Simulation summary

Within DD-r2SCAN, interstitial H next to interstitial H in monoclinic HfO2 in P21/c (net spin 0 μB at charge +2 and 1 μB at charge +1) (remark: one charge is never the lowest (negative U); the pair isn't bound at some charges; the host also self-traps holes; such values missed their lab check) is found to have a FWHM at 0 K of the luminescence from hole capture by a centre of charge +1 of 0.55 eV. Within DD-r2SCAN, V_Ga-H_i in wurtzite GaN (spin-polarized, total moment 2 μB at charge state 0 and 1 μB at charge state -1) (remark: the spin is unsure; such values missed their lab check) is found to have a 0 K emission peak width (FWHM) for capture of a CBM electron by the 0 charge state of 0.39 eV and a FWHM at 0 K of the luminescence from hole capture by a centre of charge -1 of 0.33 eV. As on Si's site next to a vacancy of C in 4H-SiC in P63mc (on the hexagonal site of Si and the quasi-cubic site of C, net spin 0 μB at charge +3 and 1 μB at charge +2) was studied in DD-r2SCAN (remark: the pair isn't bound at some charges; such values missed their lab check), where its 0 K emission peak width (FWHM) for capture of a CBM electron by the +3 charge state equals 0.36 eV. A Cr_Si center in beta-Si3N4 (spin-polarized, total moment 2 μB at charge state 0 and 3 μB at charge state -1) was studied in DFT-HSE06 (remark: such values missed their lab check), where its 0 K emission peak width (FWHM) for capture of a CBM electron by the 0 charge state equals 0.62 eV and its FWHM at 0 K of the luminescence from hole capture by a centre of charge -1 equals 0.61 eV.